First-principles data

## TlHgIrF₆ (P-31c)
hybrid DFT (HSE06) results
theoretical E_g^dir: 2.54 eV
theoretical band gap including spin-orbit coupling: 1.96 eV
theoretical E_g^dir (with SOC): 2.14 eV

## K2Zn(SO4)2 (P21/c)
hybrid DFT (HSE06) results
theoretical E_g^dir: 6.76 eV
theoretical band gap including spin-orbit coupling: 6.68 eV

## Tl₃Mg₂SbS₆ (C2/m)
DFT (r2SCAN) results
theoretical E_g^dir: 0.28 eV
theoretical band gap including spin-orbit coupling: 0.16 eV

## HgS2O7 (P21/c)
hybrid DFT (HSE06) results
theoretical E_g^dir: 4.70 eV
theoretical band gap including spin-orbit coupling: 4.58 eV
theoretical E_g^dir (with SOC): 4.67 eV